DFT results

Within PBEsol on HSE06 geometries, a Na atom occupying an Al lattice site in wurtzite AlN (charge +1, spin 3/2, about C3v symmetry, nucleus: Al with 4 N at 1.86 to 1.90 Å, 3.22 Å from the atom with the most spin, mean of 3 alike) (remark: the isotropic part lacks core polarization) is found to have an isotropic ²⁷Al hyperfine coupling a of -4.23 MHz and an axial ²⁷Al hyperfine coupling b (A∥ = a + 2b) of 0.27 MHz.
the insertion SiHCl3(g) + GeH2(g) → GeH3SiCl3(g) was studied in ωB97X-D3(BJ), where its activation entropy at 298 K and 1 bar (from separated reactants, singlet path) equals -152.8 J/(mol K) and its zero-point contribution to the activation enthalpy (from separated reactants, singlet path) equals 5.4 kJ/mol.
Within transition-state theory with Eckart tunneling on ωB97M-V//ωB97X-D3(BJ), the gas-phase insertion TaH3Cp2 + SiF2 → TaH2(SiHF2)Cp2 (remark: this method missed its lab check on rates; overstated, as the saddle lies below the reactants; may be far slower at low pressure) is found to have a log10 of the reaction probability per collision (100 °C, high-pressure limit) of -4.6, a log10 of the reaction probability per collision (200 °C, high-pressure limit) of -4.9, a log10 of the reaction probability per collision (300 °C, high-pressure limit) of -5.0 and a log10 of the reaction probability per collision (400 °C, high-pressure limit) of -5.1.
An Ir atom occupying a Si lattice site in α-quartz SiO2 (charge -1, spin 1, about C2 symmetry, nucleus: Ir with 4 O at 1.94 to 1.95 Å, part of the defect and with the most spin) was studied in HSE06 (remark: transition-metal guests' couplings missed their lab check; much of the isotropic part may be the PAW potential's error; the PAW potential made test molecules' isotropic parts too large; the orbital term is left out, and may be large; the isotropic part lacks core polarization; in a test radical the isotropic part was over 25% off the all-electron value), where its isotropic ¹⁹³Ir hyperfine coupling a equals -68.8 MHz.
Within rev-vdW-DF2, CH3CH2OH(a) → CH2CH2OH(a) + H(a) on Ir(111) precovered with 1.9 hexafluoroacetylacetonato ligands/nm² (1.61 nm² cell, hfac: hexafluoroacetylacetonate) (remark: this method missed its lab check on clean surfaces' barriers) is found to have an activation barrier from the adsorbed reactant of 0.69 eV and a reverse activation barrier from the separately adsorbed products of 0.64 eV.
A vacancy on the Ga sublattice next to a Mn atom occupying a Ga lattice site in hexagonal GaN (charge +1, spin 2, about C1 symmetry, nucleus: Ga with 4 N at 1.93 to 1.95 Å, 5.17 Å from the atom with the most spin) was studied in HSE06 (remark: a state with opposed spins is lower; the ground state is unsure; the isotropic part lacks core polarization), where its principal ⁶⁹Ga hyperfine value (smallest in size) equals -24.4 MHz, its principal ⁶⁹Ga hyperfine value (middle in size) equals -24.9 MHz and its principal ⁶⁹Ga hyperfine value (largest in size) equals -25.4 MHz.
Ru on a lattice site in diamond (C) (charge -1, spin 1/2, about C3v symmetry, nucleus: C with 4 C at 1.52 to 1.55 Å, 4.03 Å from the atom with the most spin, mean of 3 alike) was studied in DD-PBE0 on HSE06 geometries, where its isotropic ¹³C hyperfine coupling a equals 18.3 MHz, its axial ¹³C hyperfine coupling b (A∥ = a + 2b) equals 1.16 MHz and its net spin on the atom (in its Voronoi cell) equals 0.010 electrons.
Within LDA on r2SCAN+rVV10 geometries, an orthorhombic (Pca2_1) Hf0.5Zr0.5O2(001) ferroelectric capacitor with W(110) electrodes at zero bias (8 cation planes thick, ordered alloy, bcc W strained to fit the film, abrupt single-domain model, polarization counted from cubic fluorite, with Hf in place of all the outermost cations at its top interface, at the bottom electrode) (remark: the same calculation in r2SCAN+rVV10 missed its lab check; includes any change in the interface's bonding) is found to have a change in the electron barrier on polarization switching (pointing away from the electrode minus toward it) of -0.47 eV.
Within r2SCAN, the recoil ejection of MoN from the surface of initially adsorbate-free Mo(110) slab with N added at an areal density of 1.2 nm⁻² (kick along the outward normal to the group MoN as a whole with ligands that it shared with its neighbours, which has 10 Mo-Mo and 3 N-Mo bonds to the surface and whose Mo lies 1.10 Å below the highest atom, 0.84 nm² cell at 0 K) is found to have a mean length of its Mo-Mo bonds to the surface (before the kick) of 2.88 Å, a mean length of its N-Mo bonds to the surface (before the kick) of 2.13 Å, a Mo-N bond length within the group (before the kick) of 2.48 Å, a total Bader charge of the group (before the kick) of -1.00 e, a Bader charge of the kicked Mo (before the kick) of 0.14 e and a mean Bader charge of the Mo bonded to it (before the kick) of 0.07 e.
Within rev-vdW-DF2, the reaction Ti(CH3CH(CH3)O)4* → Ti(CH3CH(CH2)O)(CH3CH(CH3)O)3* + H* on Si/Ti-terminated C54-TiSi2(131) (axes a < b < c) is found to have a C-H distance in the transition state (breaking bond) of 1.66 Å, a magnitude of the transition state's imaginary frequency (rigid slab) of 859 cm-1, a net Bader charge on the adsorbate in the transition state of -0.98 e and a zero-point correction to the forward barrier of -0.18 eV.
Within r2SCAN+rVV10, a polar o-phase (Pca21) Hf0.5Zr0.5O2 (111) layer between two grounded Pt (111) contacts (6 cation planes thick, ordered alloy, fcc Pt strained to fit the film, abrupt single-domain model, polarization counted from cubic fluorite, with 1/2 O removed for each outermost cation at its top interface, polarized toward the top interface, planes counted from the interface that the polarization points away from) (remark: not checked against measurements; an electrode reconstructed) is found to have a density of states at the Fermi level in cation plane 1 of 0.031 per eV per cation, a density of states at the Fermi level in cation plane 2 of 0.0021 per eV per cation, a density of states at the Fermi level in cation plane 3 of 0.00012 per eV per cation, a density of states at the Fermi level in cation plane 4 of 0.00018 per eV per cation, a density of states at the Fermi level in cation plane 5 of 0.0032 per eV per cation and a density of states at the Fermi level in cation plane 6 of 0.063 per eV per cation.
Within PBEsol, Pt diffusion along the coincidence interface of Rh(111) with Al-terminated α-Al2O3(0001) (matched at 3:1 surface cells, rotated by 30°, Al2O3 strained by -2.2% and -2.2%) (remark: the same calculation in r2SCAN missed its lab check; an idealized interface; the cell's two interfaces act on each other across the thin layer) is found to have a migration barrier of the pair of substitutional Pt and a vacancy on Rh sites (along [-101]) of 1.73 eV and a migration barrier of the pair of substitutional Pt and a vacancy on Rh sites (along [1-21]) of 1.73 eV.
N on a lattice site next to Ga on a lattice site in diamond-cubic Ge (No. 227) (in its lowest form at each charge) was studied in HSE06, where its transition level above valence band (0/-1) equals 0.54 eV, its pressure coefficient of the transition level's height above the valence band (0/-1) equals 26 meV/GPa and its pressure coefficient of the transition level's depth below the conduction band (0/-1) equals 25 meV/GPa.
The C interstitial next to Sn on a lattice site in c-Si (charge -1, Cs symmetry, local vibrational mode: the 2nd highest of 4 found about its light atoms) was studied in HSE06 at r2SCAN's lattice (remark: the defect has a further local mode, which wasn't calculated), where its harmonic wavenumber (64-site cell, one k-point) equals 873 cm-1.
Within HSE06 ΔSCF on r2SCAN+rVV10 geometries, a surface Hf atom (bonded to 5 O, and to N of the adsorbate; 0.8 Å below the adsorbate-free surface's top heavy atom) beside intact adsorbed N2H4 on clean monoclinic HfO2(001) slab (coverage 0.95 per nm²) (remark: its lab check passed, but had no case like this; the surface is metastable, as it has a lower form; less sure for a transition metal in a compound) is found to have a core-level Hf 4f7/2 binding-energy shift (relative to the substrate's own line) of 0.17 eV.
Cl on O's site next to Si on Zr's site in monoclinic ZrO2 (P21/c) (charge 0, spin 1/2, on the O site with 3 Zr at a mean 2.09 Å, about C1 symmetry, nucleus: Zr with 6 O at 2.11 to 2.30 Å and 1 Cl at 2.54 Å, with the most spin) was studied in DD-PBE0 on HSE06 geometries (remark: this charge is never the stable one), where its net spin on the atom (in its Voronoi cell) equals 0.341 electrons.